{"compound": "Y at the Σ7 (321)[-111] symmetric tilt grain boundary in bcc Mo", "system": "substituting for Mo 0.8 Å from the boundary plane, one solute atom per 0.93 nm²", "method": "DFT (r2SCAN)", "remark": "this method missed its lab check", "ΔE_seg (bulk Mo substitutional reference, negative = exothermic segregation) [eV]": -0.75}